compound  space group  theory  average distance from the K site to its 6 nearest neighbors [Å]
K4HClBr2  P2/m, No. 10  PBEsol  3.151
KLu2NbO6  P21/c  PBEsol  2.668
K2NiPbO4  P2/m  r2SCAN  2.685